A (1 0 1) slab of L10 PtV (15.4 Å film) was studied in DFT-LDA, where its work function equals 5.13 eV.
A (1 0 0) slab of Pd6Pt2V in Fmmm (3.8 Å film) was studied in r²SCAN+SOC, where its work function equals 5.03 eV.